Computed values

Crystal  Symmetry  System  Theory  Remark  Result
ordered Hg0.5Zn0.5Se0.5S0.5  R3m, no. 160  1:1 superlattice  Stillinger-Weber (force field)  -  bulk modulus B 68 GPa
BiSbTe3  -  sheet, 2L, θ = 180°, Te aligned over a deeper Te atom  PBE+D3(BJ)  -  lattice constant a 4.289 Å; average nearest-neighbor distance ⟨dNN⟩ 3.053 Å; thickness excluding van der Waals radii 17.78 Å; interlayer separation d (center to center) 10.27 Å
NiMnInAl  P4/mmm, no. 123  4:4 superlattice  PBE  -  density of electronic states g(E) within roughly 0.4 eV on either side of the Fermi level 0.578 states/eV per atom; spin polarization near EF -9.53 %; largest atomic spin magnetic moment 3.146 μB
ordered SrZr0.5Ti0.5O3  Pmm2, no. 25  -  PBEsol  -  calculated E_gap 2.57 eV
iridium(IV) oxide (IrO2)  -  sheet  r2SCAN+rVV10  -  WF 6.67 eV
CoPt2Cu3  P3m1  -  MACE-MPA-0 (machine-learned potential)  -  formation enthalpy -0.05 eV per atom
SnInAg2  P2/c, no. 13  2:2 superlattice  PBE  -  density of electronic states g(E) within roughly 0.4 eV on either side of the Fermi level 0.334 states/eV per atom
HgGeN2  P3m1  -  PBE  doubtful  density of electronic states g(E) within roughly 0.4 eV on either side of the Fermi level 0.151 states/eV per atom
Al2Fe4WV  P4/mmm, no. 123  1:1 superlattice  PBEsol  -  formation enthalpy -0.34 eV per atom
Pb4Zn  Ccce, no. 68  -  PBEsol  doubtful  density of electronic states g(E) within roughly 0.4 eV on either side of the Fermi level 0.441 states/eV per atom
PtPdCs4C4  P-3m1, no. 164  1:1 superlattice  PET-MAD-S 1.6 (machine-learned potential)  -  elastic stiffness coefficient c44 3.77 GPa; Poisson's ratio (Voigt–Reuss–Hill average) 0.346
ordered InP0.5As0.5  P-4m2, no. 115  -  PET-OMat-S (machine-learned potential)  -  formation enthalpy -0.23 eV per atom
In2Al4As4BiP  P3m1  1 + 1 superlattice  LAK  doubtful: it includes the strain energy of another functional's geometry  formation enthalpy -0.38 eV per atom
TiMoSiGe  P-6m2  4 + 4 superlattice  r²SCAN  -  V/N 15.4 Å³ per atom
AlIrY  Imma, no. 74  -  SevenNet-0 (machine-learned potential)  -  formation enthalpy -0.90 eV per atom
Co2CrTiSb2  R3m, no. 160  -  PBE  doubtful  formation enthalpy -0.23 eV per atom